Task: estimate the WC result for CdYAuGa (F-43m).
Answer: volume 19.9 Å3/atom